First-principles data

r²SCAN+rVV10 run on (100)-oriented LiF surface, ligand transfer F* + Al(CH3)3 → CH3* + AlF(CH3)2, which hands CH3 to a top Li atom (originally bonded to 5 F), A = 1.18 nm² per surface cell (remark: the ligand ends on another atom) finished: C-Li distance in the product between the atoms that were meant to bond = 4.57 Å